Computed values

Ca₂Pd₆B (Fm3̄m, #225)
functional: LDA
near-Fermi-level density of states (DOS, window half-width ≈ 0.2 eV): 0.198 states/eV per atom

NpB₂C (R3̄m, #166)
functional: LDA
atomic volume: 10.4 A^3/atom